Within r²SCAN+rVV10, the Ca₂SbN₃ (021) surface (space group C2/m, #12) is found to have a surface energy σ of 1.25 J/m².